First-principles data

SiHMe3 adsorbed on Si(100)-(2×1), with one Cl on each dimer atom, coverage 0.85 per nm², intact; r²SCAN+rVV10; shortest nonbonded H···Cl distance between adsorbate H and surface Cl 2.94 Å
CoCp(CO)2 adsorbed on chlorinated monoclinic HfO2(-111), with 2.3 terminal Cl and 6.9 bridging Cl per nm², coverage 0.76 per nm², intact; r²SCAN+rVV10; shortest nonbonded H···Cl distance between adsorbate H and surface Cl 2.85 Å; largest change in Co-C bond length on adsorption 0.045 Å; maximum adsorption-induced C–C bond length change 0.027 Å